{"compound": "Ag2ZnGa3", "space_group": "Pmm2", "method": "DFT (r2SCAN)", "reflectance (λ = 450 nm) [%]": 81, "reflectance (λ = 550 nm) [%]": 83, "reflectance (λ = 633 nm) [%]": 83, "reflectance (λ = 650 nm) [%]": 83}
{"compound": "Cu2IrNi", "space_group": "P4mm", "method": "DFT (r2SCAN)", "reflectance (λ = 450 nm) [%]": 63, "reflectance (λ = 550 nm) [%]": 70, "reflectance (λ = 633 nm) [%]": 72, "reflectance (λ = 650 nm) [%]": 72}
{"compound": "Al10Pd2Ca", "space_group": "Cmcm", "method": "DFT (r2SCAN)", "reflectance (λ = 450 nm) [%]": 70, "reflectance (λ = 550 nm) [%]": 68, "reflectance (λ = 633 nm) [%]": 71, "reflectance (λ = 650 nm) [%]": 71}
{"compound": "AgGa6Al5", "space_group": "C2/m", "method": "DFT (r2SCAN)", "reflectance (λ = 450 nm) [%]": 85, "reflectance (λ = 550 nm) [%]": 83, "reflectance (λ = 633 nm) [%]": 81, "reflectance (λ = 650 nm) [%]": 80}